Ca$_2$BiMnO$_6$ (No. 11) / r2SCAN+U / Bi 6s orbital occupancy per atom 0.9 / occupied Bi 6s band centre relative to the VBM -9.75 eV / Bi 6p orbital occupancy per atom 1.1 / occupied Bi 6p band centre relative to the VBM -5.13 eV / Mn 3d orbital occupancy per atom 4.9 / occupied Mn 3d band centre relative to the VBM -3.60 eV
CaIrVO$_6$ (No. 15) / DFT (r2SCAN) / Ir 5d orbital occupancy per atom 6.3 / occupied Ir 5d band centre relative to the VBM -4.40 eV / V 3d orbital occupancy per atom 2.9 / occupied V 3d band centre relative to the VBM -4.17 eV / O 2p orbital occupancy per atom 4.9 / occupied O 2p band centre relative to the VBM -3.44 eV
Y$_3$CoGa$_3$Sn$_2$ (No. 189) / DFT (r2SCAN) / Y 4d orbital occupancy per atom 2.1 / band center ε_4d − E$_F$ of occupied Y states -2.40 eV / Co 3d orbital occupancy per atom 7.9 / band center ε_3d − E$_F$ of occupied Co states -1.68 eV / Ga 4s orbital occupancy per atom 1.1 / band center ε_4s − E$_F$ of occupied Ga states -6.61 eV
LaMg$_2$Ag$_2$In$_2$ (No. 166) / DFT (r2SCAN) / In 5s orbital occupancy per atom 1.4 / band center ε_5s − E$_F$ of occupied In states -5.58 eV / In 5p orbital occupancy per atom 2.9 / band center ε_5p − E$_F$ of occupied In states -1.87 eV
KYb(C$_2$O$_4$)$_2$·4H$_2$O (No. 15) / r2SCAN+rVV10 / K 3p orbital occupancy per atom 6.0 / occupied K 3p band centre relative to the VBM -10.41 eV / Yb 5d orbital occupancy per atom 1.1 / occupied Yb 5d band centre relative to the VBM -4.50 eV / Yb 4f orbital occupancy per atom 13 / occupied Yb 4f band centre relative to the VBM -1.22 eV
Zr$_2$MoZn (No. 123) / DFT (r2SCAN) / Zr 4d orbital occupancy per atom 3.2 / band center ε_4d − E$_F$ of occupied Zr states -1.64 eV / Mo 4d orbital occupancy per atom 5.5 / band center ε_4d − E$_F$ of occupied Mo states -1.52 eV / Zn 3d orbital occupancy per atom 9.9 / band center ε_3d − E$_F$ of occupied Zn states -7.15 eV
SnBi3 (Pmm2) / r2SCAN+rVV10 / Bi 6p orbital occupancy per atom 3.1 / band center ε_6p − E$_F$ of occupied Bi states -2.59 eV
AuAsTe (No. 29) / r2SCAN+rVV10 / Te 5s orbital occupancy per atom 1.9 / occupied Te 5s band centre relative to the VBM -11.57 eV / Te 5p orbital occupancy per atom 4.2 / occupied Te 5p band centre relative to the VBM -3.26 eV
Cs$_2$SrU$_2$O$_7$ (No. 139) / r2SCAN+U / Cs 5p orbital occupancy per atom 5.9 / occupied Cs 5p band centre relative to the VBM -8.32 eV / U 6d orbital occupancy per atom 1.7 / occupied U 6d band centre relative to the VBM -3.98 eV / U 5f orbital occupancy per atom 2.6 / occupied U 5f band centre relative to the VBM -1.58 eV
MgNbNiIr (No. 216) / DFT (r2SCAN) / Nb 4d orbital occupancy per atom 4.4 / band center ε_4d − E$_F$ of occupied Nb states -3.19 eV / Ni 3d orbital occupancy per atom 8.8 / band center ε_3d − E$_F$ of occupied Ni states -2.60 eV / Ir 5d orbital occupancy per atom 8.1 / band center ε_5d − E$_F$ of occupied Ir states -3.53 eV
Sr$_2$ZnSbP (No. 36) / r2SCAN+rVV10 / P 3p orbital occupancy per atom 4.9 / occupied P 3p band centre relative to the VBM -1.97 eV
IrPtB (No. 11) / DFT (r2SCAN) / Ir 5d orbital occupancy per atom 7.8 / band center ε_5d − E$_F$ of occupied Ir states -3.70 eV / Pt 5d orbital occupancy per atom 8.8 / band center ε_5d − E$_F$ of occupied Pt states -4.25 eV / B 2p orbital occupancy per atom 2.4 / band center ε_2p − E$_F$ of occupied B states -5.68 eV
HfTa$_2$Se$_6$ (No. 12) / r2SCAN+rVV10 / Hf 5d orbital occupancy per atom 2.8 / Ta 5d orbital occupancy per atom 3.8 / Se 4p orbital occupancy per atom 4.4 / band center ε_4p − E$_F$ of occupied Se states -3.57 eV
B4CuO10Tm2 (P2_1/c) / r2SCAN+U / Tm 5d orbital occupancy per atom 1.2 / occupied Tm 5d band centre relative to the VBM -3.44 eV / Cu 3d orbital occupancy per atom 9.2 / occupied Cu 3d band centre relative to the VBM -3.43 eV / B 2p orbital occupancy per atom 1.0 / occupied B 2p band centre relative to the VBM -5.80 eV
NbPdGe (No. 62) / DFT (r2SCAN) / Ge 4p orbital occupancy per atom 2.9 / band center ε_4p − E$_F$ of occupied Ge states -3.99 eV
RhSbS (No. 29) / DFT (r2SCAN) / S 3p orbital occupancy per atom 4.5 / occupied S 3p band centre relative to the VBM -3.74 eV
Na$_2$ZnGeO$_4$ (No. 7) / DFT (r2SCAN) / O 2p orbital occupancy per atom 5.2 / occupied O 2p band centre relative to the VBM -1.82 eV
AgAu$_7$Ga$_3$ (No. 12) / DFT (r2SCAN) / Ag 4d orbital occupancy per atom 9.9 / band center ε_4d − E$_F$ of occupied Ag states -4.27 eV / Au 5d orbital occupancy per atom 9.7 / band center ε_5d − E$_F$ of occupied Au states -4.75 eV / Ga 4s orbital occupancy per atom 1.4 / band center ε_4s − E$_F$ of occupied Ga states -6.69 eV
Ca2Rh4PtSb3 (P-4m2) / DFT (r2SCAN) / Rh 4d orbital occupancy per atom 8.6 / band center ε_4d − E$_F$ of occupied Rh states -2.71 eV / Pt 5d orbital occupancy per atom 9.1 / band center ε_5d − E$_F$ of occupied Pt states -3.21 eV / Sb 5s orbital occupancy per atom 1.6 / band center ε_5s − E$_F$ of occupied Sb states -10.40 eV
Zn$_2$GeSiAs$_4$ (No. 121) / DFT (r2SCAN) / As 4s orbital occupancy per atom 1.7 / occupied As 4s band centre relative to the VBM -11.29 eV / As 4p orbital occupancy per atom 4.0 / occupied As 4p band centre relative to the VBM -3.29 eV
SrMg$_4$ZnIn$_2$ (No. 166) / DFT (r2SCAN) / Zn 3d orbital occupancy per atom 10 / band center ε_3d − E$_F$ of occupied Zn states -7.73 eV / In 5s orbital occupancy per atom 1.6 / band center ε_5s − E$_F$ of occupied In states -5.74 eV / In 5p orbital occupancy per atom 3.7 / band center ε_5p − E$_F$ of occupied In states -2.12 eV
Ti4CrMn5 (P4/mmm) / DFT (r2SCAN) / Ti 3d orbital occupancy per atom 3.0 / band center ε_3d − E$_F$ of occupied Ti states -1.75 eV / Cr 3d orbital occupancy per atom 5.0 / band center ε_3d − E$_F$ of occupied Cr states -2.74 eV / Mn 3d orbital occupancy per atom 5.8 / band center ε_3d − E$_F$ of occupied Mn states -2.20 eV
Pd$_7$GaP$_2$Te$_2$ (No. 139) / DFT (r2SCAN) / P 3p orbital occupancy per atom 3.4 / band center ε_3p − E$_F$ of occupied P states -4.11 eV / Te 5s orbital occupancy per atom 1.8 / band center ε_5s − E$_F$ of occupied Te states -11.55 eV / Te 5p orbital occupancy per atom 4.1 / band center ε_5p − E$_F$ of occupied Te states -3.39 eV
C26H22Cu3N8O10 (P-1) / r2SCAN+rVV10 / N 2p orbital occupancy per atom 3.3 / occupied N 2p band centre relative to the VBM -5.80 eV / H 1s orbital occupancy per atom 0.6 / occupied H 1s band centre relative to the VBM -7.11 eV
SrMg$_2$Cu$_2$Sn$_2$ (No. 166) / DFT (r2SCAN) / Cu 3d orbital occupancy per atom 9.8 / band center ε_3d − E$_F$ of occupied Cu states -3.19 eV / Sn 5s orbital occupancy per atom 1.6 / band center ε_5s − E$_F$ of occupied Sn states -7.78 eV / Sn 5p orbital occupancy per atom 4.1 / band center ε_5p − E$_F$ of occupied Sn states -2.59 eV
Y2HfCo (Pnma) / DFT (r2SCAN) / Y 4d orbital occupancy per atom 2.2 / band center ε_4d − E$_F$ of occupied Y states -1.52 eV / Hf 5d orbital occupancy per atom 2.9 / band center ε_5d − E$_F$ of occupied Hf states -1.62 eV / Co 3d orbital occupancy per atom 7.9 / band center ε_3d − E$_F$ of occupied Co states -1.80 eV
C$_{12}$H$_{16}$AgBF$_4$N$_4$O$_2$ (No. 81) / r2SCAN+rVV10 / F 2p orbital occupancy per atom 5.6 / occupied F 2p band centre relative to the VBM -3.84 eV
Ca2RhIrZn (Imm2) / DFT (r2SCAN) / Rh 4d orbital occupancy per atom 8.8 / band center ε_4d − E$_F$ of occupied Rh states -2.16 eV / Ir 5d orbital occupancy per atom 8.6 / band center ε_5d − E$_F$ of occupied Ir states -2.25 eV / Zn 3d orbital occupancy per atom 10 / band center ε_3d − E$_F$ of occupied Zn states -7.12 eV
ThFe$_2$Si$_2$ (No. 139) / DFT (r2SCAN) / Si 3p orbital occupancy per atom 3.0 / band center ε_3p − E$_F$ of occupied Si states -3.40 eV
Ca12Bi4N3S (Im-3m) / r2SCAN+rVV10 / S 3p orbital occupancy per atom 5.4 / band center ε_3p − E$_F$ of occupied S states -5.44 eV
CaLaRu$_2$Ge$_2$ (No. 99) / DFT (r2SCAN) / La 5d orbital occupancy per atom 2.2 / band center ε_5d − E$_F$ of occupied La states -2.35 eV / La 4f orbital occupancy per atom 0.2 / band center ε_4f − E$_F$ of occupied La states -1.81 eV / Ru 4d orbital occupancy per atom 7.5 / band center ε_4d − E$_F$ of occupied Ru states -2.35 eV
Y$_3$Ru$_2$Ga$_3$ (No. 63) / DFT (r2SCAN) / Y 4d orbital occupancy per atom 2.0 / band center ε_4d − E$_F$ of occupied Y states -2.07 eV / Ru 4d orbital occupancy per atom 7.5 / band center ε_4d − E$_F$ of occupied Ru states -1.95 eV / Ga 4s orbital occupancy per atom 1.1 / band center ε_4s − E$_F$ of occupied Ga states -6.69 eV